Computed values

MnLaN3 (space group P-1) by HSE06 => theoretical minimum direct band gap 1.59 eV
Ac2CeCs3Te6 (space group C2/m) by r2SCAN+rVV10 => distance to the convex hull 3 meV per atom, cohesive energy of the solid 4.19 eV atom⁻¹, mass density 5.48 g/cm^3, heat of formation with spin-orbit effects included -1.737 eV atom⁻¹